Within r²SCAN+rVV10, a single Pd adatom at a step along the close-packed direction of Pd(100) (remark: the slab's magnetism may be an artefact) is found to have a total-energy difference, adatom at the base of the step minus adatom on the terrace of -0.368 eV.